LAK on r²SCAN geometries gives an O atom (bonded to 3 In; 2.96 Å from the defect) at interstitial H (charge -1; as a hydroxyl; nearest metals In at 2.6 Å, In at 2.7 Å, Ga at 2.8 Å, In at 2.8 Å and In at 3.0 Å) in InGaZnO4 (amorphous, quench rate = 270 K/ps) (remark: such values missed their lab check; a learned potential made the glass; metals trap two of the electrons, and in HSE06 such forms are almost never as stable as charge +1; includes a lasting rearrangement of the glass) a ¹⁷O NMR quadrupolar coupling parameter C_Q of 4.80 MHz.